Calculated properties

Q: What does PET-OMat-S (machine-learned potential) give for Cd3Pb3S2Se4 (P-3m1)?
A: The minimum optical phonon frequency ω_min at the Γ point (imaginary modes negative) is -32.61 cm⁻¹.

Task: estimate the PBEsol result for Zr4B2SbS (P-6m2).
Answer: minimum optical phonon frequency ω_min at the Γ point (imaginary modes negative) 88.91 cm⁻¹

Q: What does HSE06 give for tantalum(IV) oxide (I41/a) (applied [110]–[001] shear of +4.5%)?
A: The minimum optical phonon frequency ω_min at the Γ point (imaginary modes negative) is 57.32 cm⁻¹.

Task: estimate the Stillinger-Weber (force field) result for HgZn5S4Se2 (P3m1).
Answer: minimum optical phonon frequency ω_min at the Γ point (imaginary modes negative) 37.09 cm⁻¹

Task: estimate the PBEsol result for CsScH2P2O8 (P21/c) (+1.5% uniaxial strain along [100]).
Answer: minimum optical phonon frequency ω_min at the Γ point (imaginary modes negative) 33.42 cm⁻¹, mean electronic dielectric constant ε_∞ 2.920 and zero-frequency electronic refractive index (directional average) 1.709

Q: What does MACE-MPA-0 (machine-learned potential) give for ZnMg2Li9O3 (P-3m1)?
A: The minimum optical phonon frequency ω_min at the Γ point (imaginary modes negative) is 77.56 cm⁻¹.

Task: estimate the PET-OMat-S (machine-learned potential) result for ScZr4TiGe4 (P4/m).
Answer: minimum optical phonon frequency ω_min at the Γ point (imaginary modes negative) 108.0 cm⁻¹

Task: estimate the HSE06 result for BiCu2Sr2Sb (P-4m2).
Answer: minimum optical phonon frequency ω_min at the Γ point (imaginary modes negative) 20.43 cm⁻¹